Calculated properties

MgZn₃Se₂Te₂ [C2, #5] was studied in HSE06 (remark: doubtful: it includes the strain energy of another functional's geometry), where its enthalpy of mixing ΔH_mix from the I4̄2d end members Zn₂SeTe and Mg₂SeTe equals 7.504 meV per atom.